Calculated properties

According to HSE06 ΔSCF, a Si atom (bonded to 1 H at 1.53 Å, 2 O at 1.67 to 1.68 Å and 2 Si at 2.37 to 2.58 Å; bonded to the added H; 0.4 Å into the Si0.75Ge0.25 from the interface) at interstitial H (charge -1; 0.7 Å into the amorphous SiO2 from the interface) in a stack of SiO₂ on (001)-oriented Si₀.₇₅Ge₀.₂₅ strained to match the silicon lattice (remark: atoms' shifts narrowly missed their lab check; one small model of the interface; the alloy is an ordered stand-in; the frozen core made Si's shifts 12% too large in test molecules) has a Si 2p chemical shift relative to the same atom in the absence of the defect of -0.88 eV. According to PBE0-D3(BJ)//ωB97X-D3(BJ), dissociative electron ionisation of an isolated BiH₃ molecule giving neutral BiH₂, H⁺ and 2 outgoing electrons (remark: not checked against measurements) has a thermodynamic threshold energy at 0 K of 16.06 eV.